low-density non-crystalline InGaZnO4 (mass density 4.75 g/cm³), O atom (bonded to 2 In and 2 Zn; 3.79 Å from the defect) at an O vacancy holding two H (charge +2; as one H on metal and a hydroxyl; the missing O was bonded to 2 In, 1 Ga and 1 Zn; nearest metals Zn at 2.0 Å, Ga at 2.1 Å, In at 2.6 Å, In at 2.7 Å and Ga at 3.3 Å)
functional: r2SCAN
remark: not checked against measurements; a learned potential made the glass; without the cell's charged background, about 0.2 eV higher per unit of positive charge; with the core hole its sign may differ
initial-state O 1s binding-energy shift (relative to its element's mean in the defect-free film): 0.23 eV
initial-state O 1s binding-energy shift (relative to the same atom without the defect): 0.42 eV